DFT results

| compound | space group | system | method | remark | result |
|---|---|---|---|---|---|
| SnGe<sub>3</sub>Si<sub>2</sub>N<sub>8</sub> | Pm, #6 | (001) in-plane biaxial strain of +3.6%, no out-of-plane cell relaxation | DFT (r2SCAN) | - | mean distance to the nearest neighbour 1.826 Å; shortest distance from Sn to its first shell of neighbours 1.965 Å; longest distance from Sn to its first shell of neighbours 2.030 Å |
| Al<sub>3</sub>PAs<sub>2</sub> | I-4m2, #119 | - | SCAN | doubtful | electron effective mass 0.32 electron masses |